Computed values

## α-iron, +3% biaxial strain parallel to (001), zero out-of-plane strain
PBE results
mean distance to the nearest neighbour: 2.499 Å
shortest distance from Fe to its first shell of neighbours: 2.499 Å
longest distance from Fe to its first shell of neighbours: 2.499 Å

## LuGaO3 (space group P63/mmc), under +1.5% shear between [0001] and [11-20]
PBE results
mean distance to the nearest neighbour: 2.010 Å
shortest distance from O to its first shell of neighbours: 1.931 Å
longest distance from O to its first shell of neighbours: 2.010 Å

## ScIn3Al2N6 (space group Cm), under +3.6% shear between [100] and [010]
PBEsol results
mean distance to the nearest neighbour: 1.983 Å
shortest distance from In to its first shell of neighbours: 2.099 Å
longest distance from In to its first shell of neighbours: 2.191 Å

## γ-Nb4N3 (space group I4/mmm), under +3.6% shear between [110] and [001]
PBE results
mean distance to the nearest neighbour: 2.178 Å
shortest distance from Nb to its first shell of neighbours: 2.163 Å
longest distance from Nb to its first shell of neighbours: 2.201 Å

## MgCdSc4O8 (space group F-43m), keeping the MgCdIn4O8 lattice
PBEsol results
mean distance to the nearest neighbour: 2.144 Å
mean distance from the Sc site to its 6 nearest neighbours: 2.155 Å

## ScInO3 (space group P63/mmc), keeping the ScGaO3 lattice
PBEsol results
mean distance to the nearest neighbour: 2.001 Å
mean distance from the In site to its 5 nearest neighbours: 1.963 Å

## Hf2Ta3C5 (space group R-3m), +1% uniaxial strain along [1-100], other dimensions held
PBEsol results
mean distance to the nearest neighbour: 2.248 Å
shortest distance from C to its first shell of neighbours: 2.231 Å
longest distance from C to its first shell of neighbours: 2.314 Å

## Cd4Se3Te (space group P3m1), +2.4% biaxial strain parallel to (0001), zero out-of-plane strain
PBE results
mean distance to the nearest neighbour: 2.739 Å
shortest distance from Se to its first shell of neighbours: 2.714 Å
longest distance from Se to its first shell of neighbours: 2.761 Å

## HgInGaTe4 (space group I-4), +2.25% biaxial strain parallel to (001), zero out-of-plane strain
PBE results
mean distance to the nearest neighbour: 2.744 Å
shortest distance from Ga to its first shell of neighbours: 2.685 Å
longest distance from Ga to its first shell of neighbours: 2.685 Å

## CdHgZnSe3 (space group Imm2), -2.25% [100] uniaxial strain, lateral dimensions fixed
PBEsol results
mean distance to the nearest neighbour: 2.527 Å
shortest distance from Cd to its first shell of neighbours: 2.599 Å
longest distance from Cd to its first shell of neighbours: 2.605 Å

## GeSi3O8 (space group C2), keeping the SnSi3O8 lattice
PBEsol results
mean distance to the nearest neighbour: 1.633 Å
mean distance from the Ge site to its 4 nearest neighbours: 1.742 Å

## CdZn3O4 (space group P3m1), +1.5% biaxial strain parallel to (0001), zero out-of-plane strain
PBEsol results
mean distance to the nearest neighbour: 2.002 Å
shortest distance from Cd to its first shell of neighbours: 2.156 Å
longest distance from Cd to its first shell of neighbours: 2.225 Å

## Ni6MnO8 (space group R-3m), +1% biaxial strain parallel to (0001), zero out-of-plane strain
PBE results
mean distance to the nearest neighbour: 2.017 Å
shortest distance from Ni to its first shell of neighbours: 2.094 Å
longest distance from Ni to its first shell of neighbours: 2.109 Å

## GaAlO3 (space group Cm), +4.5% uniaxial strain along [100], other dimensions held
PBE results
mean distance to the nearest neighbour: 1.862 Å
shortest distance from Al to its first shell of neighbours: 1.802 Å
longest distance from Al to its first shell of neighbours: 2.078 Å

## As4OSe4Te (space group Cm), keeping the Sb4OSe4Te lattice
PBE+D3(BJ) results
mean distance to the nearest neighbour: 2.413 Å
mean distance from the As site to its first shell of neighbours: 2.683 Å

## YAlPAs (space group R3m), keeping the InAlPAs lattice
PBEsol results
mean distance to the nearest neighbour: 2.400 Å
mean distance from the Y site to its 4 nearest neighbours: 2.599 Å